## hexagonal MgMn6Sn6 [P6/mmm], +2% biaxial strain in the (0001) plane
r2SCAN results
calculated bandgap: 0.00 eV

## orthorhombic ordered Ga0.5Al0.5As0.5P0.5 [Pmm2], at 4.5 GPa
GW (G₀W₀@PBE) results
calculated bandgap: 1.76 eV

## orthorhombic InOBr (indium oxide bromide) [Pmmn]
GW (G₀W₀@PBE) results
calculated bandgap: 3.37 eV

## Ta2N [P-31m]
r2SCAN+rVV10 results
calculated bandgap: 0.00 eV
expt.: Ta2N (phase not stated): band gap = 0 eV (metallic, no gap)